HISS gives BaMn2Bi2 (I4/mmm) (at 1 GPa) a calculated VBM–CBM gap of 0.8 eV.
HSE06 gives NaBaAgHfSe4 (I-4) a calculated VBM–CBM gap of 2.4 eV.
HSE06 predicts that TlCoCl3 (P63/mmc) (biaxially strained by -2.4% in the (10-10) plane) (remark: doubtful) has a calculated VBM–CBM gap of 3.0 eV.
Measurements on Bi2O3 (α, monoclinic, P21/c) find a band gap of 2.8 eV. LDA gives ε-Bi2O3 (Pccn) a calculated VBM–CBM gap of 2.0 eV.
HSE06 gives KSbTe2 (P4mm) a calculated VBM–CBM gap of 0.5 eV.
HSE06 predicts that GaBAs2 (P-4m2) (at 6 GPa) has a calculated VBM–CBM gap of 1.1 eV.
B3PW91 gives CaCdAsH (P63mc) (constrained to the CaCdPH lattice) a calculated VBM–CBM gap of 2.2 eV.
PBEsol gives Cu2ZnHfS4 (I-42m) a calculated VBM–CBM gap of 1.2 eV.
Measurements on unstrained HfN (Fm-3m) find a band gap of 0 eV (a metal, no gap). HSE06 gives B1 HfN (+1.6% strain along the [111] axis, no transverse cell relaxation) a calculated VBM–CBM gap of 0.0 eV.
HISS+SOC predicts that ordered CdSe0.5Te0.5 (P3m1) has a calculated VBM–CBM gap of 1.0 eV.
HSE06 predicts that tetragonal SiS2 (I-42d) (biaxially strained by -1.6% in the (110) plane) has a calculated VBM–CBM gap of 4.2 eV.
HSE06 predicts that L12 CrPt3 (Pm-3m) (biaxially strained by +1.5% in the (001) plane) has a calculated VBM–CBM gap of 0.0 eV.